At the HSE06 hybrid DFT level, TiNi₃ (Fm-3m, cubic) (remark: doubtful: it includes the strain energy of another functional's geometry) shows a ΔE_f of -0.23 eV per atom. Experiment gives TiNi3 (hexagonal, P63/mmc) a formation enthalpy of -139.3 kJ/mol, or -0.3609 eV/atom (298 K).